harmonic transition-state theory on optB88-vdW//rev-vdW-DF2 predicts that Ti(C6H6)2(NH3)* dissociation into Ti(C6H6)(NH3)* and C6H6* on the N/Ti-terminated TiN(100) surface (remark: the same calculation in rev-vdW-DF2 missed its lab check on barriers; the path may rise further; only an estimate, as no saddle converged) has a log10 of the forward rate coefficient in s⁻¹ at 200 °C of 4.1, a log10 of the forward rate coefficient in s⁻¹ at 300 °C of 5.5, a log10 of the forward rate coefficient in s⁻¹ at 400 °C of 6.6 and a log10 of the reverse rate coefficient in s⁻¹ per surface site at 300 °C, for unit coverages of the reacting species of -2.5.
r²SCAN predicts that an extra Fe atom in organosilicate low-k glass (SiCOH) with one methyl group bonded to each Si (averaged over the lowest-energy site in each cell) (remark: not checked against measurements; the glass is a bond-switching model) has a double donor level (+/2+) above Ev of 1.76 eV, a donor level (0/+) above Ev of 3.14 eV and an acceptor level (-/0) above Ev of 4.98 eV.